## monoclinic Ga₂BN₂Sb (space group Cm)
r²SCAN results
volume per atom: 15.2 A^3/atom

## cubic HgMg₃S₄ (space group P4̄3m), at 2 GPa
GGA-PBEsol results
volume per atom: 22.5 A^3/atom